r2SCAN+rVV10//rev-vdW-DF2 run on CHOH adsorbate on Rh(111) precovered with ethylcyclopentadienyl at an areal density of 1.9 nm⁻², simulation cell of 1.57 nm² in the surface plane (remark: the same calculation in rev-vdW-DF2 missed its lab check on clean surfaces; the slab's lower magnetic state isn't used) finished: ΔE_form with CH₄, H₂O and H₂ gases as the energy reference = 1.39 eV